Calculated properties

Au(111) bonded to LiF(001); r2SCAN+rVV10 (remark: this method failed a lab check: a work of adhesion's change between two substrates); interface separation energy: 0.40 J/m^2; work of adhesion W$_{ad}$ (at most 2γ_metal): 0.40 J/m^2; Young–Dupré contact angle: 132 degrees
orthorhombic Sr$_3$P$_4$(010) with a cubic Rb$_2$S(110) overlayer; r2SCAN+rVV10; work of separation per unit area: 0.55 J/m^2; shortest interatomic distance across the interface: 2.90 Å; interface dipole: -0.93 eV
cubic aluminum antimonide (110) covered by tetragonal copper zinc germanium sulfide (110); r2SCAN+rVV10; work of separation per unit area: 0.87 J/m^2; shortest interatomic distance across the interface: 2.31 Å; interface dipole: 0.43 eV
hexagonal BaAgP(10$\bar{1}$0) with a tetragonal BaZrN$_2$(001) overlayer; r2SCAN+rVV10; work of separation per unit area: 0.72 J/m^2; shortest interatomic distance across the interface: 2.25 Å; interface dipole: -1.83 eV
rhombohedral SmSI(0001) with a tetragonal V$_5$Si$_3$(110) overlayer; r2SCAN+rVV10 (remark: this method failed a lab check: work of separation); work of separation per unit area: 0.40 J/m^2
orthorhombic Zn$_2$SnO$_4$(100) [spinel (110)] with an orthorhombic YF$_3$(010) overlayer; r2SCAN+rVV10; work of separation per unit area: 0.83 J/m^2; shortest interatomic distance across the interface: 1.97 Å; interface dipole: 0.28 eV
β-Ta$_2$N(10$\bar{1}$0) with a cubic ThN(100) overlayer; r2SCAN+rVV10; work of separation per unit area: 4.60 J/m^2; shortest interatomic distance across the interface: 2.16 Å; ΔΦ (ThN relative to Ta$_2$N): -1.78 eV
tetragonal InGaP$_2$(100) [zincblende (110)] with a tetragonal InGaAs$_2$(112) [zincblende (110)] overlayer, fit 3; r2SCAN+rVV10; work of separation per unit interface area: 1.71 J/m^2; shortest interatomic distance across the interface: 2.37 Å; interface dipole: -0.28 eV